* D1a Cu4Ti: EAM (force field) V/N 12.9 A^3/atom